r2SCAN+rVV10 predicts that the W2B3(01-12) surface in R-3m has a surface energy γ of 3.62 J/m^2.
DFT (r2SCAN) predicts that the LaNiP(10-13) surface in P6_3/mmc (spin-restricted) has a surface energy γ of 1.29 J/m^2.
DFT (r2SCAN) gives the (211) surface of ScB12 in Fm-3m a surface energy γ of 3.01 J/m^2.
r2SCAN+rVV10 gives the (12-32) surface of CsTaF6 in R-3 a surface energy γ of 0.24 J/m^2.
DFT (r2SCAN) predicts that the (001) surface of TiW7 in P4/mmm has a surface energy γ of 4.02 J/m^2.
DFT (r2SCAN) predicts that the Li2GaC3(0001) surface in P-3m1 (remark: perhaps lowered by a distortion) has a surface energy γ of 0.29 J/m^2.
DFT (r2SCAN) predicts that the Ga2BP3N8(4-3-11) surface in R3 (remark: may be polar) has a surface energy γ of 2.12 J/m^2.
DFT (r2SCAN) predicts that the SnP2(001) surface in P-42_1m has a surface energy γ of 0.13 J/m^2.
DFT (PBEsol) gives the LuGa3(221) surface in Pm-3m a surface energy γ of 1.22 J/m^2.
r2SCAN+rVV10 gives the Ge4SiTe5(10-17) surface in R3m a surface energy γ of 0.43 J/m^2.
DFT (r2SCAN) gives the (100) surface of Na3(CN2)(N3) in Pm-3m a surface energy γ of 0.52 J/m^2.
r2SCAN+rVV10 predicts that the NiPdP4(100) surface in P-1 (spin-restricted) has a surface energy γ of 1.18 J/m^2.